{"compound": "single Ti atom on freestanding 1T-PtS2 monolayer with one S vacancy in the top S layer", "method": "HSE06+rVV10 on r²SCAN+rVV10 geometries", "remark": "not checked against measurements; the top is a crossing of two electronic states; a trap on the path costs more to leave; from below, a trap on the path costs more to leave; assumes that the spin changes freely", "barrier to pass through the sheet from where it lands (from above) [eV]": 2.29, "barrier to pass through the sheet from where it lands (from below) [eV]": 0.65}
{"compound": "amorphous multicomponent oxide with In, Ga and Zn cations in a mole ratio of 1:2:1", "system": "O atom (bonded to 4 Zn; 2.70 Å from the defect) at interstitial H (charge -1; as a hydroxyl; nearest metals Zn at 2.4 Å, Ga at 2.5 Å, Zn at 2.6 Å, Ga at 2.7 Å and Zn at 2.7 Å)", "method": "DFT-r2SCAN", "remark": "such values missed their lab check; a learned potential made the glass; it may ionize in a larger cell; metals trap two of the electrons, and in HSE06 such forms are almost never as stable as charge +1; the sign means little, as η is near 1", "quadrupole coupling C_Q of ¹⁷O [MHz]": -1.65, "field-gradient asymmetry η": 0.97}
{"compound": "(100)-oriented t-HfO2 (P42/nmc) between two molybdenum (110) electrodes shorted together", "system": "8 cation planes thick, clamped to the polar phase's lattice, pseudocubic indices, fourfold axis in the plane along the polar phase's long axis, bcc Mo strained to fit the film, abrupt single-domain model, at the wider of its two interfaces", "method": "r²SCAN+rVV10", "remark": "not checked against measurements; the film reconstructed here", "distance from the film's outermost cations to the electrode's first plane [Å]": 2.68, "buckling of the electrode's first plane [Å]": 0.29, "Bader charge of the nearer half of the electrode [e/nm²]": 1.85, "mean Bader charge of the film's outermost O [e]": -1.26, "greatest height of the film's O beyond its outermost cations [Å]": 1.17}
{"compound": "gas-phase dissociative ionization e⁻ + ZnEt(NH2) → Zn(NH2) + C2H5⁺ + 2 e⁻", "method": "r²SCAN-D4//ωB97X-D3(BJ)", "remark": "not checked against measurements", "thermochemical threshold energy at 0 K [eV]": 11.02}
{"compound": "adsorbate-free Mo(110) surface", "system": "ordered monolayer of the phosphonic acid C12H27O3P (R-PO(OH)2 → RPO3H* + ½ H2, R = dodecyl), grafting density 4.77 molecules/nm², 1 per simulation cell", "method": "BEEF-vdW on rev-vdW-DF2 geometries", "remark": "this kind of calculation missed its lab check; such changes were mostly too negative", "change in work function on coating [eV]": -2.59}
{"compound": "low-density amorphous InGaZnO4 (4.75 g/cm³)", "system": "Ga atom (bonded to 5 O at 1.85 to 2.00 Å), quenched, defect-free, sample ID 1", "method": "DFT-r2SCAN", "remark": "such values missed their lab check; a learned potential made the glass", "quadrupole coupling C_Q of ⁷¹Ga [MHz]": 17.2, "field-gradient asymmetry η": 0.33}
{"compound": "[Cu(CH4N2S)(H2O)3]⁺ in aqueous solution", "system": "distorted tetrahedral, singlet, ligand bound by 1 S; ligand, in any protonation state: thiourea", "method": "ωB97M-V/SMD//B3LYP-D4 with no outer waters", "Wiberg bond order from Cu to the ligand's S": 0.34, "lowest Wiberg bond order from Cu to water": 0.07, "highest Wiberg bond order from Cu to water": 0.10}
{"compound": "second intermediate along the reaction coordinate for Si–Ge cleavage by HF2⁻ in water (SiGe modeled as a SiH2(OH)-Ge(GeH3)3 cluster)", "system": "3 further explicit waters, etchant at 1 mol/L, associative path; at this point: with the bond broken and a new group on the center", "method": "ωB97M-V/SMD//B3LYP-D4", "intrinsic atomic orbital charge on the central Si [e]": 1.44, "intrinsic atomic orbital charge on the leaving Ge [e]": -0.43, "Si-F Wiberg bond order (new bond)": 0.61}
{"compound": "free-standing (110) slab of monoclinic (P21/c) ZrO2 with 8 cation layers", "system": "39 Å² surface cell, 2 H2O added to each of the top and bottom faces", "method": "one-shot HSE06 on r²SCAN+rVV10 orbitals and geometries", "remark": "the same calculation in r2SCAN+rVV10 missed its lab check", "surface energy (mean of both faces, relative to the crystal and free H2O at 0 K) [J/m²]": 0.17, "energy change from the bare film (per H2O taken up, negative if favorable) [eV]": -1.447}
{"compound": "dangling bond on twofold Si-coordinated N with H added near the Si3N4/Si(001) interface", "system": "4.4 Å deep in a-Si3N4, measured from interface 1", "method": "DFT-HSE06", "remark": "one site in one model; a lower structure may be missing; not checked against measurements", "passivation reaction energy (negative if exothermic) exchanging atoms with H2 molecules (Fermi level at mid-gap of Si) [eV]": -1.69}
{"compound": "C", "space_group": "Fd-3m", "system": "interstitial H, neutral, 1 unpaired electron, 1e20 defects/cm³, 300 K, relaxation-time approximation", "method": "PBEsol (partly with r²SCAN force constants) + T-matrix and Boltzmann transport", "remark": "the same calculation in r2SCAN missed its lab check; leaves out scattering by the defect's spin or reorientation; from a small supercell, whose images affect the defect strongly", "phonon frequency (below which 50% of the heat is carried) [THz]": 8.2, "phonon mean free path (below which 50% of the heat is carried) [nm]": 920}
{"compound": "zinc blende GaAs", "space_group": "F-43m", "system": "Ti_i defect, at the energy minimum of the migration path", "method": "DFT-PBEsol", "remark": "the same calculation in r2SCAN missed its lab check", "lowest principal value of the elastic dipole (positive if it expands the crystal) (charge +2, Fermi level at the valence band top) [eV]": 5.9, "middle principal value of the elastic dipole (positive if it expands the crystal) (charge +2, Fermi level at the valence band top) [eV]": 5.9, "highest principal value of the elastic dipole (positive if it expands the crystal) (charge +2, Fermi level at the valence band top) [eV]": 6.8}
{"compound": "Si vacancy near the interface of coherently strained Si0.75Ge0.25 on a Si(001) substrate", "system": "depth 2.0 Å in Si (interface 1), site coordinated by 4 Si", "method": "DFT-HSE06", "remark": "one site in one model; one charge is only metastable; a nearby site is lower; a lower state of another sort isn't counted; this method missed its lab check", "transition level above valence band of Si0.75Ge0.25 (+2/+1) [eV]": -0.24, "transition level below conduction band of Si0.75Ge0.25 (+2/+1) [eV]": 1.15, "transition level above valence band of Si (+2/+1) [eV]": 0.02, "transition level below conduction band of Si (+2/+1) [eV]": 1.10, "transition level above valence band of Si0.75Ge0.25 (+1/0) [eV]": -0.12, "transition level below conduction band of Si0.75Ge0.25 (+1/0) [eV]": 1.03}
{"compound": "stack of MoS2, WS2 and WS2 (bottom to top) in AbA BcB AbA stacking", "system": "site order bottom to top, uppercase = anion, coherently strained layers", "method": "optB86b-vdW", "remark": "not checked against measurements", "lattice constant [Å]": 3.166, "interlayer binding energy (per interface) [meV/Å²]": 24.98, "electrostatic potential step (vacuum above minus below) [mV]": 34.4, "out-of-plane 2D polarization (positive upward) [pC/m]": 0.305}
{"compound": "bare C54-TiSi2(001)", "system": "Si atom (in Cl3Si; bonded to 3 Cl, and to Si of the surface) of reacted SiCl4 (split into Cl3Si (on Si and Ti) and Cl (on Ti)), coverage 0.64 per nm²", "method": "PBEsol ΔSCF on r²SCAN+rVV10 geometries", "remark": "not checked against measurements; the thin slab distorts; the surface is metastable, as it has a lower form; other products may be lower", "core-level Si 2p3/2 binding-energy shift (relative to Si bonded to 4 Cl in gaseous SiCl4, after adding the adsorbate-free surface's work function) [eV]": -4.15}
{"compound": "Al2O3(0001) (α phase, clean surface)", "system": "ordered monolayer of the phosphonic acid C12H11O3P (R-PO(OH)2 → RPO3H* + H*, R = biphenyl-4-yl, H* on a surface anion), grafting density 5.11 molecules/nm², 2 per simulation cell", "method": "rev-vdW-DF2", "remark": "protons moved, so the layer isn't quite the equation's product; includes a rearrangement of the surface", "mean number of bonds to the surface [per molecule]": 3, "mean bond length from the molecule's O to the surface's Al [Å]": 1.83}
{"compound": "amorphous SiO2 with one OH group to six Si (modelled as Si36O75H6)", "system": "one CO molecule, at one cell's lowest site, centred 3.06 Å from the nearest atom of the undisturbed glass, closest contact C to H 2.16 Å", "method": "PBE0-D3(BJ) on r²SCAN+rVV10 geometries", "remark": "not checked against measurements; the glass is a bond-switching model", "solution energy (from the free gas, negative if bound) [eV]": -0.31}
{"compound": "bare RuAl (110) substrate", "system": "C atom (in C2H6Si; bonded to 3 H and Si; one of 2 alike) of reacted SiMe2Cl2 (split into C2H6Si (on Ru) and 2 × Cl (on Al and Ru)), coverage 1.00 × 10¹⁴ cm⁻²", "method": "r²SCAN ΔSCF on r²SCAN+rVV10 geometries", "remark": "its lab check passed, but had no case like this; other products may be lower", "core-level C 1s binding energy (from the Fermi level, calibrated to one measured line) [eV]": 283.44}
{"compound": "chromium atom replacing tellurium in a free-standing 2H-MoTe2 monolayer", "method": "dielectric-dependent range-separated hybrid r²SCAN", "highest stable charge [e]": 1, "lowest stable charge [e]": -1}
{"compound": "InSb", "space_group": "F-43m", "system": "shear displacement of 1/2[1-10] across the (111) slip plane, on the shuffle plane", "method": "DFT-r2SCAN", "remark": "not checked against measurements", "unstable stacking fault energy (relaxed only along the normal) [mJ/m²]": 739, "fraction of the slip at the energy's maximum (relaxed only along the normal)": 0.5, "greatest restoring stress (relaxed only along the normal) [GPa]": 5.44}
{"compound": "bixbyite In2O3", "space_group": "Ia-3", "system": "Fe on In's site, charge 0, spin 5/2, on the In site with 6 O at a mean 2.19 Å, about C2 symmetry, nucleus: Fe with 6 O at 2.02 to 2.16 Å, part of the defect and with the most spin", "method": "DD-PBE0 on HSE06 geometries", "net spin on the atom (in its Voronoi cell) [electrons]": 4.301}
{"compound": "SiO2 on strained Si0.75Ge0.25(110) lattice-matched in plane to Si", "system": "Si atom (bonded to 1 H at 1.48 Å, 2 Si at 2.34 Å and 1 Ge at 2.35 Å; 0.9 Å into the Si0.75Ge0.25 from the interface) in a stack", "method": "HSE06 ΔSCF", "remark": "atoms' shifts narrowly missed their lab check; one small model of the interface; the frozen core made Si's shifts 12% too large in test molecules", "core-level Si 2p binding-energy shift (relative to the mean line inside the Si0.75Ge0.25) [eV]": -0.24}
{"compound": "amorphous multicomponent oxide with In, Ga and Zn cations in a mole ratio of 3:1:2", "system": "O atom (bonded to 2 In and 2 Zn; 3.47 Å from the defect) at interstitial H (charge -1; as H on metal; nearest metals Ga at 1.6 Å, In at 2.2 Å, Zn at 3.2 Å, Zn at 3.3 Å and Zn at 3.3 Å)", "method": "DFT-r2SCAN", "remark": "such values missed their lab check; a learned potential made the glass; usually not the lowest form at this charge", "quadrupole coupling C_Q of ¹⁷O [MHz]": -2.33, "field-gradient asymmetry η": 0.45}
{"compound": "amorphous HfO2 with 6.7 OH per 100 Å² of surface", "system": "reaction PCl3 → PCl2* + Cl*, cell footprint 1.19 nm²", "method": "HSE06-D3(BJ)//r²SCAN+rVV10", "remark": "not checked against measurements; one patch of a glass that a learned potential made; other bonds change too", "reaction energy (from the separated reactants to the adsorbed products) [eV]": -2.26}